the gas-phase dissociative electron attachment e⁻ + GaCpCl2 → GaCl2⁻ + Cp by B2GP-PLYP-D3(BJ)//ωB97X-D3(BJ) (remark: not checked against measurements) -> thermochemical onset at 0 K -0.28 eV
free-standing (111) slab of nonpolar orthorhombic (Pbcn) ZrO$_2$ with 5 cation layers, indexed on a 5.0 × 5.6 × 5.2 Å cell, with 2 × (O replaced by 2 F) on each face per 48 Å² cell by r2SCAN+rVV10 (remark: not checked against measurements; the Pbcn crystal isn't quite a minimum) -> effective coordination number in cation layer 1 from the surface, averaged over both faces 5.3, effective coordination number in cation layer 2 from the surface, averaged over both faces 5.7, effective coordination number in cation layer 3 from the surface, averaged over both faces 5.8
a shorted capacitor of polar (Pca21) Hf0.5Zr0.5O2 (001) between Mo(110) electrodes, 8 cation planes thick, ordered alloy, bcc Mo strained to fit the film, abrupt single-domain model, polarization counted from cubic fluorite, with Nb in place of all the outermost cations and 1/2 O added for each outermost cation at its top interface, polarized toward the top interface by RPBE on r2SCAN+rVV10 geometries (remark: the same calculation in HSE06 missed its lab check) -> electron barrier height for polarization directed away from the interface 1.48 eV, E$_C$ − E$_F$ at the interface that the polarisation points towards 1.46 eV, hole Schottky barrier height with polarization pointing away from the interface 2.67 eV, hole Schottky barrier height with polarization pointing toward the interface 2.68 eV
SiIOH(ads) on Mo$_3$Si(110) with Si termination by rev-vdW-DF2 (remark: this method missed its lab check) -> ΔE$_{form}$ (ref. H$_2$O(g), SiH$_4$(g), HI(g), H$_2$(g)) -2.71 eV
clean Cu(111), intact adsorbed HfCp(NMe2)3, coverage 0.67 per nm² by r2SCAN on r2SCAN+rVV10 geometries -> work function with the adsorbate present 3.33 eV
the Σ77 (645)[11-2] symmetric tilt grain boundary in bcc Mo by RPBE (remark: not checked against measurements) -> ideal work of separation 3.85 J m⁻²
reaction 7/6 [Al(N(CH3)2)3]2(g) + TiBr4(g) → TiAl(s) + 4/3 AlBr3(g) + 7/2 HN(CH3)2(g) + 7/2 CH3NCH2(g) by optB88-vdW//rev-vdW-DF2 (remark: this method missed its lab check, putting depositions too far uphill) -> electronic contribution to the reaction energy 8.80 eV, thermodynamic driving force as ΔG of reaction at 200 °C, each gas at 1 bar 3.34 eV, thermodynamic driving force as ΔG of reaction at 300 °C, each gas at 1 bar 2.30 eV, thermodynamic driving force as ΔG of reaction at 400 °C, each gas at 1 bar 1.26 eV
low-density amorphous structure of InGaZnO$_4$ at 5.24 grams per cubic centimetre, mean spectrum of 8 random O atoms, defect-free, quenched sample 1, 1 eV broadening, energy scale calibrated to ZnO's measured peak by r2SCAN with a full core hole (remark: such values missed their lab check; a learned potential made the glass) -> O K-edge absorption onset at a cross section of 0.25 Mb 531.82 eV, O K-edge absorption centroid position in the 528–548 eV window 538.57 eV, O K-edge XAS peak position (only peak) 534.3 eV
gaseous GeCl2I2, name: dichlorodiiodogermane by ωB97M-V//ωB97X-D3(BJ) -> change in cation energy upon geometry optimization from the neutral structure -0.52 eV, energy of the relaxed anion relative to the anion at the neutral geometry -1.07 eV
the gas-phase dissociative electron attachment e⁻ + ZrOF → ZrO + F⁻ by r2SCAN-D4//ωB97X-D3(BJ) (remark: not checked against measurements; a ground state's spin is unsure) -> thermochemical onset at 0 K 3.12 eV
surface reaction CH$_3$CNCH$_3$(ads) + O(ads) → CH$_3$NCCH$_2$(ads) + OH(ads) on Ru(10$\bar{1}$1) by rev-vdW-DF2 -> C-H bond length in the transition state (breaking bond) 1.53 Å, H···O distance in the TS geometry (bond making) 1.16 Å, abs(ν$_{imag}$) at the TS, rigid slab 1235 cm⁻¹, Bader charge on the adsorbate in the transition state (net) -1.19 e, zero-point energy contribution to the forward activation barrier -0.14 eV
NiAl(110) with 1.1 F per nm² on its terrace, etch step *AlF2 + *F → AlF3(g) (the Al is an adatom, and takes F from the terrace), 0.92 nm² cell by r2SCAN+rVV10 -> Al-F separation at the saddle point (bond formed in the reaction) 2.56 Å, ω$_{imag}$ at the TS, lower bound on its absolute value 109 cm⁻¹